DFT results

crystal & symmetry & case & method & result \\
\hline
Cd7SSe3Te3 & Cm, monoclinic & - & PBEsol & near-Fermi-level density of states (DOS, window half-width ≈ 0.4 eV) 0.315 states/eV per atom \\
RuNi3Ge3Si & Pm, monoclinic & under biaxial strain of -2.4% in the (001) plane & PBEsol & lattice parameter a 5.408 Å; unit cell dimension b 3.067 Å; lattice constant c 6.211 Å; crystal density 8.434 g/cm^3; nearest-neighbor distance averaged over all atoms 2.329 Å; shortest Ni–X distance (X in the first shell) 2.258 Å \\
Cd3SnS2Se2 & P3m1 & - & HSE06 & theoretical direct band gap 1.663 eV \\
Rb2TlCrF6 & Fm-3m & - & PBE+U & net magnetization 0.30 μB/atom \\